Simulation summary

With SevenNet-l3i5 (machine-learned potential), we obtain for La$_{4}$InSnGe$_{4}$ [No. 83] an enthalpy of formation of -0.8 eV atom⁻¹. Calculations on BaCoGe [P4/nmm] with PET-OMat-S (machine-learned potential) yield an enthalpy of formation of -0.4 eV atom⁻¹. With PBEsol, we obtain for Ti$_{2}$Co$_{3}$Cu$_{3}$ [No. 69] an enthalpy of formation of -0.2 eV atom⁻¹. Calculations on NaLiMn3Te4 [Cm] with rev-vdW-DF2 (remark: doubtful: it includes the strain energy of another functional's geometry) yield an enthalpy of formation of -0.2 eV atom⁻¹. Calculations on Ba2N [R-3m] with PET-MAD-S 1.6 (machine-learned potential) yield an enthalpy of formation of -0.6 eV atom⁻¹. Calculations on Sr$_{2}$In$_{3}$Bi$_{2}$ [No. 12] with optB88-vdW (remark: doubtful: it includes the strain energy of another functional's geometry) yield an enthalpy of formation of -0.5 eV atom⁻¹. With PBEsol, we obtain for Cd2V2O7 [C2/m] an enthalpy of formation of -2.0 eV atom⁻¹. Calculations on Ti$_{2}$Co$_{3}$Ge [No. 194] with PBEsol yield an enthalpy of formation of -0.5 eV atom⁻¹. Calculations on Ir$_{2}$AuZn$_{3}$ [No. 123] with r2SCAN+SOC (remark: doubtful: it includes the strain energy of another functional's geometry) yield an enthalpy of formation of -0.2 eV atom⁻¹. With PBEsol, we obtain for Al$_{3}$GaBP$_{5}$ [No. 8] an enthalpy of formation of -0.4 eV atom⁻¹. Calculations on Mg3ZnMo4O16 [C2] with r2SCAN yield an enthalpy of formation of -2.4 eV atom⁻¹. With MS-B86bl, we obtain for TiZn [No. 123] (remark: doubtful: it includes the strain energy of another functional's geometry) an enthalpy of formation of -0.2 eV atom⁻¹.